DFT results

TiB12 in Fm-3m, no. 225
functional: LAK
calculated E_g: 0.0 eV

Bi2Sb2Se3Te3 in R3m, no. 160
functional: mBEEF
calculated E_g: 0.3 eV

BaCdAsF in P4/nmm, no. 129, uniaxially strained by -0.75% along [001]
functional: LDA
calculated E_g: 0.9 eV

HgTl2PbBr4 in C2/m, no. 12, (100) biaxial strain, ε_∥ = -1.5%, ε_⊥ = 0
functional: HSE06
calculated E_g: 2.2 eV